Computed values

H-covered Si(001)-2×1, neutral Al atom on Si's site, 2.36 nm² cell; RPBE//r2SCAN+rVV10 (remark: r2SCAN+rVV10 missed its lab check; a state is metallic, and so sensitive to the k-mesh); E(layer 6) − E(layer 9), negative if favorable -0.01 eV; segregation energy from the ninth atomic layer to the top atomic layer, with that site's H gone to the gas as ½ H2 (negative if favourable) -0.29 eV
a-InGaO (In:Ga = 2:1), In atom (bonded to 6 O at 2.13 to 2.25 Å) (the higher in coupling of 2 such), defect-free, quenched sample 4; HSE06 on r2SCAN geometries (remark: such values missed their lab check, which had only other elements; a learned potential made the glass; the sign means little, as η is near 1); C_Q(¹¹⁵In) 64 MHz